Computed values

We ran HSE06 ΔSCF on r2SCAN geometries on a Zn atom (with a share of the trapped electrons; neighbours O at 1.96, 1.98 and 2.12 Å; nearest metal In at 2.58 Å; 1.74 Å from the defect) at an O vacancy (charge 0; the missing O was bonded to 1 In, 1 Ga and 1 Zn; nearest metals In at 1.5 Å, Zn at 1.7 Å, Ga at 2.7 Å, Zn at 2.9 Å and Zn at 3.5 Å) in reduced-density amorphous InGaZnO₄ (ρ = 4.75 g cm⁻³) (remark: not checked against measurements; a learned potential made the glass; includes a lasting rearrangement of the glass) and found that its core-level Zn 2p binding-energy shift (relative to its element's mean in the defect-free film) is -0.84 eV.